DFT results

When the gas-phase dissociative electron attachment e⁻ + GeF4(NCMe) → GeF3(NCMe) + F⁻ (NCMe: acetonitrile) is calculated with PBE0-D3(BJ)//ωB97X-D3(BJ) (remark: not checked against measurements), the thermochemical threshold energy at 0 K is 1.84 eV. When the gas-phase dissociative ionization e⁻ + Si(NMe2)3(OMe) → Si(NMe2)2(OMe)⁺ + NMe2 + 2 e⁻ is calculated with ωB97M-V//ωB97X-D3(BJ) (remark: not checked against measurements), the thermochemical threshold energy at 0 K is 9.55 eV. We ran ωB97M-V//ωB97X-D3(BJ) on the gas-phase dissociative ionization e⁻ + CH3OO → OCH3 + O⁺ + 2 e⁻ (parent molecule: methylperoxyl radical) (remark: not checked against measurements; unsure, as CCSD(T) disagrees) and found that its thermochemical threshold energy at 0 K is 16.41 eV. When the gas-phase ion-pair dissociation e⁻ + TiOBr2 → TiBr2⁺ + O⁻ + e⁻ is calculated with ωB97M-V//ωB97X-D3(BJ) (remark: not checked against measurements; unsure, as CCSD(T) disagrees), the thermochemical threshold energy at 0 K is 12.86 eV. When the gas-phase ion-pair process e⁻ + Ru(OH)3 → Ru(OH)2⁺ + OH⁻ + e⁻ is calculated with CCSD(T)//ωB97X-D3(BJ) (remark: not checked against measurements; a ground state's spin is unsure), the thermochemical threshold energy at 0 K is 9.98 eV. We ran ωB97M-V//ωB97X-D3(BJ) on the gas-phase dissociative electron attachment e⁻ + HfCpF → HfCp⁻ + F (remark: not checked against measurements; spin-contaminated) and found that its thermochemical threshold energy at 0 K is 6.70 eV. When the gas-phase dissociative electron attachment e⁻ + Ru(C4H6)(CO) → Ru(CO)⁻ + 1,3-C4H6 (ligand: butadiene) is calculated with r²SCAN-D4//ωB97X-D3(BJ) (remark: not checked against measurements), the thermochemical threshold energy at 0 K is 1.48 eV. We ran r²SCAN-D4//ωB97X-D3(BJ) on the gas-phase dissociative ionization e⁻ + MoCpF2 → MoCpF + F⁺ + 2 e⁻ (remark: not checked against measurements; a ground state's spin is unsure) and found that its thermochemical threshold energy at 0 K is 22.47 eV. We ran B2GP-PLYP-D3(BJ)//ωB97X-D3(BJ) on the gas-phase dissociative electron attachment e⁻ + ZnMe(nPr) → ZnMe⁻ + nPr (remark: not checked against measurements) and found that its thermochemical threshold energy at 0 K is 2.09 eV. When the gas-phase ion-pair formation e⁻ + TaF5(thf) → TaF5⁻ + THF⁺ + e⁻ (thf: tetrahydrofuran) is calculated with r²SCAN-D4//ωB97X-D3(BJ) (remark: not checked against measurements), the thermochemical threshold energy at 0 K is 9.14 eV. We ran PBE0-D3(BJ)//ωB97X-D3(BJ) on the gas-phase dissociative ionization e⁻ + WCl5(NH2) → WCl5⁺ + NH2 + 2 e⁻ (remark: not checked against measurements) and found that its thermochemical threshold energy at 0 K is 10.80 eV. We ran r²SCAN-D4//ωB97X-D3(BJ) on the gas-phase ion-pair formation e⁻ + In(NMe2) → In⁺ + NMe2⁻ + e⁻ (remark: not checked against measurements) and found that its thermochemical threshold energy at 0 K is 7.84 eV. When the gas-phase dissociative ionization e⁻ + Mg(EtCp) → Mg + EtCp⁺ + 2 e⁻ is calculated with r²SCAN-D4//ωB97X-D3(BJ) (remark: not checked against measurements; a ground state's spin is unsure), the thermochemical threshold energy at 0 K is 9.76 eV. When the gas-phase dissociative ionization e⁻ + SbH2(OMe) → SbH2⁺ + OCH3 + 2 e⁻ is calculated with B2GP-PLYP-D3(BJ)//ωB97X-D3(BJ) (remark: not checked against measurements), the thermochemical threshold energy at 0 K is 11.35 eV. We ran B2GP-PLYP-D3(BJ)//ωB97X-D3(BJ) on the gas-phase ion-pair formation e⁻ + AlMe(OMe)2 → Al(OMe)2⁺ + CH3⁻ + e⁻ (remark: not checked against measurements) and found that its thermochemical threshold energy at 0 K is 10.31 eV. We ran PBE0-D3(BJ)//ωB97X-D3(BJ) on the gas-phase ion-pair dissociation e⁻ + BCl2I → BClI⁺ + Cl⁻ + e⁻ (remark: not checked against measurements) and found that its thermochemical threshold energy at 0 K is 8.55 eV. When the gas-phase dissociative ionization e⁻ + MnI(CO)5 → MnI(CO)4⁺ + CO + 2 e⁻ is calculated with B2GP-PLYP-D3(BJ)//ωB97X-D3(BJ) (remark: not checked against measurements; a ground state's spin is unsure), the thermochemical threshold energy at 0 K is 10.22 eV. When the gas-phase dissociative ionization e⁻ + TiCpF3 → TiF3⁺ + Cp + 2 e⁻ is calculated with r²SCAN-D4//ωB97X-D3(BJ) (remark: not checked against measurements), the thermochemical threshold energy at 0 K is 12.32 eV. When the reaction Si2H4(g) + e⁻ → Si2H3⁺(g) + H(g) + 2e⁻ (parent molecule: disilene) is calculated with PBE0-D3(BJ)//ωB97X-D3(BJ) (remark: not checked against measurements), the thermochemical threshold energy at 0 K is 10.81 eV. We ran PBE0-D3(BJ)//ωB97X-D3(BJ) on gas-phase negative ion formation via e⁻ + SbHF → SbH + F⁻ (remark: not checked against measurements) and found that its thermochemical threshold energy at 0 K is 0.88 eV. We ran ωB97M-V//ωB97X-D3(BJ) on the gas-phase dissociative electron attachment e⁻ + RhCp(chd) → Rh(chd) + Cp⁻ (chd: 1,3-cyclohexadiene) (remark: not checked against measurements) and found that its thermochemical threshold energy at 0 K is 2.63 eV. We ran r²SCAN-D4//ωB97X-D3(BJ) on the gas-phase dissociative ionization e⁻ + Si(tBu)F2 → SiF2 + tBu⁺ + 2 e⁻ (remark: not checked against measurements) and found that its thermochemical threshold energy at 0 K is 8.25 eV. We ran r²SCAN-D4//ωB97X-D3(BJ) on the gas-phase electron-impact dissociative ionization RuH(PF3)3 + e⁻ → H⁺ + Ru(PF3)3 + 2e⁻ (remark: not checked against measurements; a ground state's spin is unsure) and found that its thermochemical threshold energy at 0 K is 16.42 eV. We ran B2GP-PLYP-D3(BJ)//ωB97X-D3(BJ) on gas-phase negative ion formation via e⁻ + SO2I2 → SOI2 + O⁻ (remark: not checked against measurements) and found that its thermochemical threshold energy at 0 K is 2.53 eV.